Simulation summary

At the HSE06 ΔSCF on r²SCAN+rVV10 geometries level, a surface Si atom (bonded to H and 2 Si, and to F of the adsorbate; 0.1 Å above the adsorbate-free surface's top heavy atom) beside adsorbed atomic F on H-terminated Si(100)-(2×1) (one H per dimer atom) (adsorption density 0.85 nm⁻²) (remark: its lab check passed, but had no case like this; a bond of the surface opens) shows a Si 2p3/2 core ionization energy (relative to the vacuum level of the surface with no adsorbate, calibrated using one experimental peak) of 105.29 eV and a ΔBE(Si 2p3/2) vs. the substrate peak of 1.37 eV.

According to r2SCAN, cleavage through a sheet of Cr on Mo sites in the (001) plane of MoSi2 (space group I4/mmm) (C11b structure, 2.44 Cr per nm² or 1 per 4 primitive cells of the plane, neutral cell, cut between atomic planes 1.33 Å apart, with Si outermost on both sides, with Cr in the crystal before cleaving) has a net Bader charge of chromium of 0.40 e, a shortest Cr-Si interatomic distance of 2.564 Å and a dilation normal to the plane of the sheet of -0.05 Å.

According to rev-vdW-DF2, the transition state of oxygen in-diffusion at the (10$\bar{1}$0) surface of ruthenium (the weakest-bound atom of a 4.3 O atoms/nm² adlayer (3 per cell), others kept on the surface, between its most stable site within 2.15 Å below the surface and that 2.15–4.3 Å deep) has a Δr$_{max}$ of the host atoms (due to all O in the cell) of 0.41 Å and an energy cost of the host-lattice distortion caused by all O atoms in the cell together of 2.21 eV.

According to scalar-relativistic PBE0, the isolated neutral Ta–Pb diatomic system (energies in the center-of-mass system, classical scattering by the repulsive branch of the lowest state identified) (remark: not checked against measurements) has a transport cross-section σ$_{tr}$ at E = 100 eV of 5.95 Å², a transport cross-section σ$_{tr}$ at E = 300 eV of 3.89 Å², a transport cross-section σ$_{tr}$ at E = 1000 eV of 2.28 Å² and a transport cross-section σ$_{tr}$ at E = 3000 eV of 1.33 Å².